DFT results

Within HSE06 hybrid DFT, substitutional Mo at one S site next to a vacant S site in the same S plane of freestanding single-layer 2H-MoS₂ (remark: not checked against measurements) is found to have a binding energy for neutral pair from neutral constituents (energy cost of separating the pair) of 0.40 eV.